DFT results

Compound	Symmetry	Case	Method	Remark	Maximum zone-center phonon frequency (no LO-TO splitting) [1/cm]
Ga2 Hf1 Mo5	P-4m2	-	PET-OMat-S (machine-learned potential)	without LO-TO splitting	281
Hf6 N2 O1	P-31m	external pressure of 2.5 GPa	HSE06	without LO-TO splitting	537
CoNiAg4	P4/mmm	-	r2SCAN	without LO-TO splitting	217
Hf2CAs	P63/mmc	-	SevenNet-l3i5 (machine-learned potential)	without LO-TO splitting	542
Co3 Cu1 Nb1 Ta1	R3m	+3% biaxial strain in (0001), no Poisson relaxation	PBEsol	without LO-TO splitting	361
Ni1 Sb1 Sc2	Amm2	same cell size and shape as Sc2NiAs	PBEsol	without LO-TO splitting	311
Bi1 Cd1 F1 Sr1	P4/nmm	+2% [110] uniaxial strain, lateral dimensions fixed	PET-OMat-S (machine-learned potential)	without LO-TO splitting	208
wurtzite-stannite Cu2CdSiSe4	-	under uniaxial strain of +1% in the [100] direction	PBEsol	without LO-TO splitting	404
Pt1 S1 Se5 Sn2	P3m1	external pressure of 4 GPa	rev-vdW-DF2	without LO-TO splitting	297
Al1 Nb1 Pd2	P4/mmm	external pressure of 6 GPa	PBEsol	without LO-TO splitting	334
HfTa2Zr3N6	P-6m2	-	PBEsol	without LO-TO splitting	658
β-Y2Si2O7	-	-	PBEsol	without LO-TO splitting	1057